Computed values

formula; space group; case; theory; remark; result
adsorbate-free buckled-dimer Si(100)-p(2×2) surface; -; one impact of a neutral 12 eV H atom, incident at 90° to the surface plane, undeflected path 1.79 and 0.84 Å from Si atoms at the top and 1.4 Å below it, respectively, target temperature 0 K, depth increasing inward from the highest host atom; r2SCAN molecular dynamics; one trajectory, not a mean; "increase in potential energy at t = 0.2 fs -0.13 eV; increase in potential energy at t = 1.5 fs -0.35 eV; increase in potential energy at t = 2.8 fs -0.74 eV; increase in potential energy at t = 4 fs -1.21 eV; increase in potential energy at t = 5.3 fs -1.25 eV; increase in potential energy at t = 6.6 fs 0.57 eV"
a-GaZnO (Ga:Zn = 2:1); -; "O atom (bonded to 3 Ga; 3.22 Å from the defect) at an O vacancy with two H 3.4 and 5.8 Å away (charge +2; as one H on metal and a hydroxyl; the missing O was bonded to 2 Ga and 1 Zn; the metals nearest to the vacant site are Ga at 1.7 Å, Ga at 2.0 Å, Zn at 2.2 Å, Ga at 3.3 Å and Zn at 3.4 Å)"; HSE06 on r2SCAN geometries; "such values missed their lab check; a learned potential made the glass; includes a lasting rearrangement of the glass"; electric quadrupole coupling constant C_Q of the O-17 nucleus 6.38 MHz
individual H atom on the (211) surface of W; -; -; r2SCAN+rVV10; "this method missed its lab check on barriers; the slab's magnetism may be an artefact"; "minimum activation energy for surface diffusion by hopping 0.743 eV; hopping barrier in the direction with the second-lowest diffusion barrier 0.859 eV"
dissociation of Nb(CF₃)Cl₄⁻ into Nb(CF₃)Cl₃⁻ and Cl in the gas phase; -; -; ωB97M-V//ωB97X-D3(BJ); not checked against measurements; dissociation energy D_0 3.43 eV
a-InGaZnO₄ (low density, 5.24 g/cc); -; "Zn atom (bonded to 4 O; 2.38 Å from the defect) at interstitial H (charge +1; as a hydroxyl; nearest metals Zn at 2.4 Å, Zn at 2.4 Å, Zn at 2.7 Å, In at 2.8 Å and Ga at 2.9 Å)"; HSE06 on r2SCAN geometries; "such values missed their lab check; a learned potential made the glass; includes a lasting rearrangement of the glass"; electric quadrupole interaction constant C_Q(⁶⁷Zn) 19.7 MHz
a-Si₂N₂O carrying 1.7 NH₂, 3.4 OH and 3.4 NH groups per square nanometre; -; O atom (bonded to Si of the surface) of reacted O2 (split into O (on N) and O (on Si)), at a coverage of 0.85/nm²; HSE06 ΔSCF on r2SCAN+rVV10 geometries; "not checked against measurements; one small patch, and a learned potential made the glass; the surface is metastable, as it has a lower form; other products may be lower; less sure, as electrons probably drifted into a level that the hole pulls down"; O 1s BE shift from O with 2 bonded H neighbors in H₂O vapor -5.25 eV
Mg at the Σ7 (0001) twist GB in hcp Ru; -; Γ = 1/1.33 atoms/nm²; DFT-PBEsol; only its sign in r2SCAN was checked against measurements; change in ideal work of separation per segregant atom, Rice-Wang thermodynamic model, segregant at its most favourable site on either fracture surface (negative if embrittling) -1.14 eV
Ga_Si close to the interface of the a-SiO₂/a-InGaZnO₄ heterostructure, model no. 2; -; d = 0.6 Å from interface 1 into a-SiO₂, local coordination 4 × O; DFT-r2SCAN; "one site in one model; shallow levels aren't counted"; "stable charge state at the VBM of amorphous InGaZnO₄ 0.00 e; q(EF = E_CBM), a-InGaZnO₄ -1 e"
monoclinic hafnium dioxide; -; (S_O + Al_Hf) complex, charge 0, spin 1/2, on the O site with 3 Hf at a mean 2.08 Å, about C1 symmetry, nucleus: Hf with 6 O at 2.04 to 2.24 Å and 1 S at 2.71 Å, 2.71 Å from the atom with the most spin; DFT-HSE06; "this charge is never the stable one; the isotropic part lacks core polarization"; "principal component of A(¹⁷⁷Hf) with the smallest absolute value 30.5 MHz; principal component of A(¹⁷⁷Hf) with the second-largest magnitude 31.3 MHz; largest-magnitude principal value of the ¹⁷⁷Hf hyperfine tensor 54.3 MHz"
near-interfacial C DB (three back bonds to Si) with added F in model 2 of a stack of SiO₂ on {0001}-oriented 4H-SiC; -; 1.0 Å from the SiO₂/4H-SiC(0001̄) C-face interface (interface 2), on the 4H-SiC side; DFT-HSE06; "one site in one model; shallow levels aren't counted; a lower structure may be missing"; charge state of lowest formation energy for EF from Ev to Ec of 4H-SiC 0.00 e
polar o-ZrO₂ with 12.5% of the cations replaced by Gd and 3.12% of the O sites left vacant as compensation; -; εxx = εyy = 0% referred to the polar phase's (001) plane, this phase's own lowest-energy orientation, one SQS realization, Zr₂₈Gd₄O₆₂; DFT (LDA); not checked against measurements; "pseudocubic lattice parameter, shortest axis 5.064 Å; intermediate edge length of the pseudocubic cell 5.115 Å; longest pseudocubic lattice parameter 5.228 Å"
reaction Ru(C6H6)(chd)* → Ru(cyclo[CH2CHCHCHCHCH])(C6H6)* + H* on Al-terminated RuAl(100) precovered with 22.3 Ru per nm²; -; 1.61 nm² cell, chd: 1,3-cyclohexadiene; rev-vdW-DF2; "this method missed its lab check on clean surfaces' barriers; the surface itself rearranges; an adsorbate's ring lies on the surface, and has nearly left its metal; it may split as it lands; the barrier may be far too high, as the path may not begin at the reactant's lowest pose; the saddle has no imaginary mode on a rigid slab; the program warned about an electronic state; the search may have missed a lower arrangement of the layer; DFT didn't follow the whole path"; forward activation barrier from the adsorbed reactant 1.44 eV
reaction Si2Cl6* → 2 SiCl3* on Co/Si-terminated CoSi(100) precovered with 13.7 Si per nm²; -; slab area 1.17 × 10⁻¹⁴ cm² per cell; harmonic transition-state theory on RPBE//rev-vdW-DF2; "the barrier may be too low, as DFT didn't follow the whole path; DFT didn't follow the whole path; may be too fast, as any rise to the separated fragments isn't counted"; log10 of the reaction probability per gas-surface collision at 300 °C -14.7
alpha-quartz silicon dioxide; -; (N_O + Hf_Si) complex, ground-state configuration in each charge state; DD-r2SCAN; not checked against measurements; "relaxation volume ΔV_rel of the +1 charge state, Fermi energy at the valence band edge 14.2 Å3; relaxation volume of the defect with charge +1, electron chemical potential at the CBM 34.9 Å3"
[BiBr(H₂O)₇]2+ (solvent: water); -; dodecahedral ligand environment, total spin 0; ωB97M-V/SMD//B3LYP-D4 with 12 explicit outer waters; -; Σq_IAO(outer H2O) 0.51 e
non-crystalline CaMgSi₂O₆; -; reaction Si-O + NH3 → Si-NH2 + H-O of one molecule with one Si-O bond, for one 1.7 Å Si–O bond chosen for its low-energy transition state, attacked Si coordinated by 5 O, leaving O by 2 Si, Si–O–Si angle 126°; transition-state theory on r2SCAN+rVV10; "not checked against measurements; a learned potential made the glass; other bonds change too; the search is unsure in glasses with a metal; rough, as the saddle's unstable mode wasn't resolved; no tunnelling or back reaction"; "log10 of the rate in s⁻¹, normalized per bond, at the equilibrium gas loading for 1 bar and 400 °C -4.4; log10 of the rate in s⁻¹, normalized per bond, at the equilibrium gas loading for 1 bar and 900 °C -0.6"
reaction of ScF₂(H₂O)–NHSc(OH)₂(H₂O) (model compound for ScN) with HF and the H₃O⁺ ion that cleaves the Sc–N linkage in water; -; with 3 extra waters treated explicitly, 1 mol L⁻¹ preassembled etchant, metal first coordinates the incoming group; ωB97M-V/C-PCM//B3LYP-D4; "this method missed its lab check; the change with temperature is unreliable; the metal has fewer neighbors than in many solids, so may react far more easily than its film; the metal may hold too few waters; ωB97M-V's barriers on metals are below measured ones; forms with a further bridge, which can be much lower, were left out"; log10 of the Eyring rate constant per bond (s⁻¹) at 80 °C and 1 M preassociated etchant 4.1
a-GaZnO (Ga:Zn = 1:1); -; "Zn atom (bonded to 4 O; 3.28 Å from the defect) at an O vacancy holding one H (charge +1; as H on metal; the missing O was bonded to 1 Ga and 3 Zn; nearest metals Ga at 1.9 Å, Zn at 2.1 Å, Zn at 2.7 Å, Ga at 2.8 Å and Zn at 3.1 Å)"; LAK on r2SCAN geometries; "such values missed their lab check; a learned potential made the glass"; electric quadrupole interaction constant C_Q(⁶⁷Zn) -16.4 MHz
IrO2; P42/mnm; interstitial B, most stable site, B next to 4 O; DFT-r2SCAN; rough, from a coarse k-mesh; relaxation volume 8.3 Å3
bare (010) β-Ga₂O₃; -; C atom (bonded to 2 H, C and S) of intact adsorbed EtSH, at a coverage of 0.73/nm²; r2SCAN on r2SCAN+rVV10 geometries; "the surface is metastable, as it has a lower form; at best metastable, as a reacted form is lower"; "Bader charge on C in the ground state -0.09 e; Bader charge on C in the core-hole state, including the charge of the hole -1.08 e; core-hole-induced increase in the adsorbate's Bader electron count (overestimates CT) 0.23"
Al₇BN₈; Cm, #8; Re_B, alloy with ordered site occupancies; DFT-r2SCAN; -; "minimum Re–N interatomic distance in charge state +1 1.93 Å; off-centre displacement of the Re atom at charge +1 0.36 Å; minimum Re–N interatomic distance in charge state 0 2.03 Å; off-centre displacement of the Re atom at charge 0 0.44 Å; minimum Re–N interatomic distance in charge state -2 2.21 Å; off-centre displacement of the Re atom at charge -2 0.53 Å"
amorphous In-Zn oxide (In:Zn = 5:1); -; O atom (neighbours In at 2.05 Å (which has 5 O), In at 2.14 Å (6 O), In at 2.20 Å (6 O)), defect-free, quenched sample 5, 1 eV broadening, energy scale calibrated to ZnO's measured peak; r2SCAN with half a core hole; "such values missed their lab check; a learned potential made the glass"; "O K-edge XANES onset energy at σ = 0.25 Mb 530.95 eV; center of gravity of the O K-edge absorption from 528 to 548 eV 538.34 eV; O K-edge XAS peak position (1st of 3 peaks) 534.1 eV; O K-edge NEXAFS peak energy (2nd peak out of 3) 536.2 eV; O K-edge XANES peak position (peak 3 of 3) 540.0 eV"
mixed OH- and H-terminated Ge(100)-(2×1), one of each on every dimer, OH all on one side of the dimer row; -; reaction O-H* + AlMe3 → O-AlMe2* + CH4 (first ligand exchange), slab model with a 1.28 nm² lateral cell; r2SCAN+rVV10; this method missed its lab check on barriers; "activation energy from the adsorbed state 0.82 eV; ETS − E(separated reactants) -0.68 eV; activation energy of the reverse reaction starting from the adsorbed products 2.03 eV"
excess Y atom dissolved in methylated organosilicate (SiCOH), one –CH3 per Si; -; in charge state +1, mean value across supercells; r2SCAN+rVV10 on r2SCAN geometries; "not checked against measurements; the glass is a bond-switching model; a saddle is unconfirmed; a lower path may be missing"; Em for migration 10 Å away from the lowest-energy site 4.51 eV
encounter complex for gas-phase conversion of TaI₅ and SiH(CH₃)₃ into TaHI₄ and SiI(CH₃)₃ by ligand exchange; -; spin multiplicity 1; ωB97X-D3(BJ); -; "silicon–iodine distance for the bond that the reaction forms 3.85 Å; Mayer bond order for the silicon–iodine bond established in the course of the reaction 0.00"
protonolysis reaction SiH₂F₂(g) + H₂(g) → SiH₃F(g) + HF(g); -; -; transition-state theory with Eckart tunneling on CCSD(T)//ωB97X-D3(BJ); the same calculation in ωB97M-V missed its lab check on rates; "log10 of the high-pressure-limit rate constant (cm³ molecule⁻¹ s⁻¹) at 100 °C -47.8; log10 of the high-pressure-limit rate constant (cm³ molecule⁻¹ s⁻¹) at 200 °C -40.3; log10 of the high-pressure-limit rate constant (cm³ molecule⁻¹ s⁻¹) at 300 °C -35.3; log10 of the high-pressure-limit rate constant (cm³ molecule⁻¹ s⁻¹) at 400 °C -31.8"
ordinary bond between two As atoms in the near-interface region of Al₂O₃ on (001)-oriented, As-terminated In₀.₅Ga₀.₅As; -; 1.2 Å into the In0.5Ga0.5As from interface 2, the lower As-terminated (001) face of In0.5Ga0.5As against Al2O3, total charge 0, reaction: among the atoms of As-As + HF, a step that breaks As-H, As-As and Al-F and forms As-As, As-H, Al-O, Al-F, O-Al and Al-F; HISS; "one path at one site in one model; not checked against measurements"; "energy change from the isolated neutral site and gaseous HF to the initial state -0.78 eV; final-state energy relative to the isolated neutral site and gas-phase HF -1.75 eV"
cyclo[CH₂CH₂CH₂CH₂CH₂CH]* → cyclo[CH₂CH₂CH₂CH₂CHCH]* + H* on the Si-terminated (110) surface of Mo₅Si₃; -; -; RPBE//rev-vdW-DF2; the barrier may be too low, as DFT didn't follow the whole path; forward activation barrier from the adsorbed reactant 1.44 eV
aqueous-phase H₂O₂ oxidation of the Si(SiH₃)(OH)₂-SiH₃ cluster model of Si at its Si-Si bond; -; reactants plus 2 explicit H2O, etchant conc. 1 M, multistep oxidative route; ωB97M-V/SMD//B3LYP-D4; "this method missed its lab check; in ωB97M-V/SMD it lies below a neighboring minimum, so is no barrier from that side"; "relative Gibbs free energy of TS1 (Si-O bond forming and 2 H transfers, 25 °C, separated reactants set to zero) 77.9 kJ/mol; free energy of the hydrogen-transfer transition state TS2 with respect to the isolated reactants at 25 °C 74.6 kJ/mol"
Cl adsorbed on clean Pd(100), coverage 6.6 nm⁻²; -; removal of one surface atom as Pd(g), periodic surface cell, 1.21 nm² in area; r2SCAN+rVV10; "not checked against measurements; an upper bound; its electronic state is in doubt; r2SCAN+rVV10's magnetism here may be an artefact"; E_rem, lowest value among the sites found, any ligands sourced from the surface 4.71 eV
perovskite KTaO3 with 4 Nb for Ta in 8 formula units; -; one quasi-random cell, stress-free, space group Cc, pseudocubic axes a ≤ b ≤ c, single domain at 0 K and fixed strain; DFT (LDA); "the same calculation in r2SCAN+rVV10 missed its lab check; the cell is polar, so this may be a frozen ferroelectric's response; the soft mode is very sensitive to the pseudopotentials"; "lowest eigenvalue of ε(0) 154; intermediate principal static relative permittivity 217; max. principal static k-value 234"
amorphous In-Ga-Zn-O (In:Ga:Zn = 2:3:1); -; "In atom (neighbours O at 2.10, 2.10, 2.13 and 2.17 Å; nearest metal In at 3.25 Å; 2.25 Å from the defect) with the most spin in its sphere at an O vacancy holding one H (charge 0; as H on metal; the missing O was bonded to 2 In and 2 Ga; nearest metals Ga at 2.0 Å, In at 2.1 Å, Ga at 2.2 Å, In at 2.2 Å and Zn at 3.4 Å)"; LAK on r2SCAN geometries; "a learned potential made the glass; it may ionize in a larger cell; this form is never the stable one in HSE06"; "s-projected atomic spin population (PAW sphere) 0.133 electrons; p component of the local spin magnetization in the PAW sphere 0.079 electrons; d component of the site-projected spin magnetisation (PAW sphere) 0.003 electrons"